First-principles data

[PBE] VNi₂Co₂Si₃ [Pm]: mean distance between the vanadium site and the 8 closest atoms = 2.488 Å